DFT results

Compound, Symmetry, System, Method, Remark, Result
YNiAl, P6̄2m, r2SCAN structure, PBEsol + Boltzmann transport with a constant mean free path, the same calculation in r2SCAN missed its lab check; so anisotropic that a polycrystal's value can lie far from the mean, effective carrier density derived from the magnitude of the averaged Hall coefficient at 295 K 11.4 ×10²² cm⁻³; Hall mobility μ_H at 295 K per nanometer of mean free path 0.434 cm²/(V s)
YNi4Si, Cmmm, "r2SCAN structure, axes c < a < b", PBEsol + Boltzmann transport with a constant mean free path, the same calculation in r2SCAN missed its lab check, effective carrier density derived from the magnitude of the averaged Hall coefficient at 295 K 25.6 ×10²² cm⁻³; Hall mobility μ_H at 295 K per nanometer of mean free path 0.221 cm²/(V s)
δ-Pd₂Al₃, -, r2SCAN structure, PBEsol + Boltzmann transport with a constant mean free path, the same calculation in r2SCAN missed its lab check, effective carrier density derived from the magnitude of the averaged Hall coefficient at 295 K 2.82 ×10²² cm⁻³; Hall mobility μ_H at 295 K per nanometer of mean free path 1.56 cm²/(V s)
Pt5GaP, P4/mmm, r2SCAN structure, r2SCAN+SOC + Boltzmann transport with a constant mean free path, the same calculation in r2SCAN missed its lab check; the lattice has imaginary phonons at 295 K in one or more functionals, effective carrier density derived from the magnitude of the averaged Hall coefficient at 295 K 2.54 ×10²² cm⁻³; Hall mobility μ_H at 295 K per nanometer of mean free path 0.600 cm²/(V s)
Zr5SiSb3, P63/mcm, r2SCAN structure, HSE06 + Boltzmann transport with a constant mean free path, the same calculation in r2SCAN missed its lab check, effective carrier density derived from the magnitude of the averaged Hall coefficient at 295 K 0.367 ×10²² cm⁻³; Hall mobility μ_H at 295 K per nanometer of mean free path 5.93 cm²/(V s)
Cr3Si-type Mo₃Os, -, r2SCAN structure, HSE06 + Boltzmann transport with a constant mean free path, the same calculation in r2SCAN missed its lab check; the mean Hall coefficient's sign depends on the scattering that is assumed, effective carrier density derived from the magnitude of the averaged Hall coefficient at 295 K 17.2 ×10²² cm⁻³; Hall mobility μ_H at 295 K per nanometer of mean free path 0.418 cm²/(V s)
cubic ReO3, Pm-3m, r2SCAN structure, r2SCAN + Boltzmann transport with a constant mean free path, this method missed its lab check, effective carrier density derived from the magnitude of the averaged Hall coefficient at 295 K 2.54 ×10²² cm⁻³; Hall mobility μ_H at 295 K per nanometer of mean free path 1.91 cm²/(V s)
V2GaC, P63/mmc, r2SCAN structure, r2SCAN + Boltzmann transport with a constant mean free path, this method missed its lab check, effective carrier density derived from the magnitude of the averaged Hall coefficient at 295 K 6.16 ×10²² cm⁻³; Hall mobility μ_H at 295 K per nanometer of mean free path 0.859 cm²/(V s)
K₄Au₇Ge₂, R3̄m, r2SCAN structure, r2SCAN+SOC + Boltzmann transport with a constant mean free path, the same calculation in r2SCAN missed its lab check, effective carrier density derived from the magnitude of the averaged Hall coefficient at 295 K 0.587 ×10²² cm⁻³; Hall mobility μ_H at 295 K per nanometer of mean free path 2.37 cm²/(V s)
BaZn2Sn2, P4/nmm, r2SCAN structure, HSE06 + Boltzmann transport with a constant mean free path, the same calculation in r2SCAN missed its lab check; may not be converged; so anisotropic that a polycrystal's value can lie far from the mean, effective carrier density derived from the magnitude of the averaged Hall coefficient at 295 K 0.634 ×10²² cm⁻³; Hall mobility μ_H at 295 K per nanometer of mean free path 4.00 cm²/(V s)
CaAuBi, P6₃mc, r2SCAN structure, PBEsol + Boltzmann transport with a constant mean free path, "the same calculation in r2SCAN missed its lab check; without dispersion, so weakly bound layers or chains may lie too far apart; the mean Hall coefficient's sign depends on the scattering that is assumed; so anisotropic that a polycrystal's value can lie far from the mean", effective carrier density derived from the magnitude of the averaged Hall coefficient at 295 K 0.113 ×10²² cm⁻³; Hall mobility μ_H at 295 K per nanometer of mean free path 5.12 cm²/(V s)
ilmenite-type AgBiO₃, -, r2SCAN structure, r2SCAN+SOC + Boltzmann transport with a constant mean free path, "the same calculation in r2SCAN missed its lab check; its Fermi surface is small, so slight doping could change this greatly", effective carrier density derived from the magnitude of the averaged Hall coefficient at 295 K 0.124 ×10²² cm⁻³; Hall mobility μ_H at 295 K per nanometer of mean free path 2.65 cm²/(V s)
LaGeI, P3̄m1, r2SCAN structure, PBEsol + Boltzmann transport with a constant mean free path, "the same calculation in r2SCAN missed its lab check; without dispersion, so weakly bound layers or chains may lie too far apart; so anisotropic that a polycrystal's value can lie far from the mean; numerically unsure, as it hardly conducts in one direction", effective carrier density derived from the magnitude of the averaged Hall coefficient at 295 K 0.274 ×10²² cm⁻³
V₃GeC, Cmcm, "r2SCAN structure, axes a < c < b", LAK + Boltzmann transport with a constant mean free path, the same calculation in r2SCAN missed its lab check; so anisotropic that a polycrystal's value can lie far from the mean, effective carrier density derived from the magnitude of the averaged Hall coefficient at 295 K 2.27 ×10²² cm⁻³; Hall mobility μ_H at 295 K per nanometer of mean free path 1.78 cm²/(V s)
Pt₂B, P6₃/mmc, r2SCAN structure, r2SCAN + Boltzmann transport with a constant mean free path, this method missed its lab check; the lattice has imaginary phonons at 295 K in one or more functionals, effective carrier density derived from the magnitude of the averaged Hall coefficient at 295 K 5.47 ×10²² cm⁻³; Hall mobility μ_H at 295 K per nanometer of mean free path 1.31 cm²/(V s)
Rh₂P, Fm3̄m, r2SCAN structure, LAK + Boltzmann transport with a constant mean free path, the same calculation in r2SCAN missed its lab check, effective carrier density derived from the magnitude of the averaged Hall coefficient at 295 K 2.54 ×10²² cm⁻³; Hall mobility μ_H at 295 K per nanometer of mean free path 2.56 cm²/(V s)